{"compound": "a Si dangling bond (backed by two O and one Si) near the interface of SiO2 on Si(110)", "system": "1.4 Å into the amorphous SiO2 from interface 1, total charge 0, reaction: Si• + HF → Si-F + H", "method": "HISS", "remark": "one path at one site in one model; the released atom ends up bonded, not free; more than one step, with one saddle converged; not checked against measurements", "transition-state energy, ETS, with the bare neutral dangling bond and HF in the gas phase as the energy zero [eV]": 0.31}
{"compound": "near-interface Ge dangling bond with two O and one Ge back-bonds at GeO2 on Ge(001) (model 2)", "system": "1.1 Å into the amorphous GeO2 from interface 1, total charge 0, reaction: Ge• + HF → Ge-F + H", "method": "RPBE", "remark": "one path at one site in one model; a route with other bond changes is lower; an end point may not be fully relaxed; more than one step, with one saddle converged; not checked against measurements", "transition-state energy, ETS, with the bare neutral dangling bond and HF in the gas phase as the energy zero [eV]": 2.07}